RbCeTe2 (R-3m) was studied in PBEsol, where its net magnetization equals 0.25 μB/atom.
VSeS (Pm) was studied in r²SCAN+D3(BJ), where its net magnetization equals 0.33 μB/atom.